Calculated properties

GGA-PBEsol predicts that RhAl (CsCl prototype), Σ3 (111)[1-10] symmetric tilt grain boundary, Rh on Al site (one antisite atom per 0.61 nm²) (remark: not checked against measurements) has a minimum segregation energy over all sites, relative to a substitutional site in bulk RhAl (negative if bound) of -0.40 eV.